DFT results

Fe9Se7S (No. 216) | HSE06 (remark: doubtful) | net spin moment: 1.42 μB/atom